K2SiN2 (I4/mmm) by HSE06 → calculated band gap 1.85 eV